First-principles data

wurtzite gallium nitride, substitutional arsenic impurity at the nitrogen site complexed with a substitutional manganese impurity at the gallium site (AsN–MnGa), charge -1, spin 5/2, about C3v symmetry, nucleus: Mn with 3 N at 2.05 Å and 1 As at 2.35 Å, part of the defect and with the most spin; DD-PBE0 on HSE06 geometries (remark: not checked against measurements); quadrupole coupling eQVzz/h of ⁵⁵Mn 36.7 MHz
HfZrO4 (Pc), Mn on Hf's site, polar orthorhombic phase, Hf and Zr in alternate (001) planes, charge -2, spin 5/2, about C1 symmetry, nucleus: Mn with 6 O at 2.09 to 2.34 Å, part of the defect and with the most spin; r2SCAN on HSE06 geometries (remark: not checked against measurements; the sign means little, as η is near 1); quadrupole coupling eQVzz/h of ⁵⁵Mn -24.4 MHz
rutile GeO2 (P42/mnm), Mn on Ge's site, charge -1, spin 2, about D2h symmetry, nucleus: Mn with 6 O at 1.92 to 2.04 Å, part of the defect and with the most spin; PBEsol on HSE06 geometries (remark: not checked against measurements); quadrupole coupling eQVzz/h of ⁵⁵Mn -49.1 MHz
diamond cubic silicon, substitutional gold complexed with manganese at an interstitial site (Au_Si–Mn_i), charge +1, spin 3/2, about C3v symmetry, nucleus: Mn with 9 Si at 2.51 to 2.77 Å and 1 Au at 2.57 Å, part of the defect and with the most spin; DD-PBE0 on HSE06 geometries (remark: not checked against measurements; may be spin-contaminated; sensitive to the k-mesh); quadrupole coupling eQVzz/h of ⁵⁵Mn -32.4 MHz
zinc blende Si0.5Ge0.5, manganese at an interstitial site (Mn_i), an ordered alloy, charge +1, spin 2, about C3v symmetry, nucleus: Mn with 4 Si at 2.40 to 2.52 Å and 6 Ge at 2.81 to 2.83 Å, part of the defect and with the most spin; HSE06 hybrid DFT (remark: not checked against measurements); quadrupole coupling eQVzz/h of ⁵⁵Mn -53.5 MHz; field-gradient asymmetry η 0.00
cubic Y2O3 (Ia-3), Mn on Y's site, charge -1, spin 5/2, on the Y site with 6 O at a mean 2.28 Å, about S6 symmetry, nucleus: Mn with 6 O at 2.30 Å, part of the defect and with the most spin; PBEsol on HSE06 geometries (remark: not checked against measurements); quadrupole coupling eQVzz/h of ⁵⁵Mn 27.6 MHz
zinc-blende InP (F-43m), Mn on In's site, charge -1, spin 5/2, about Td symmetry, nucleus: Mn with 4 P at 2.48 Å, part of the defect and with the most spin; PBEsol on HSE06 geometries (remark: not checked against measurements); quadrupole coupling eQVzz/h of ⁵⁵Mn 0.00 MHz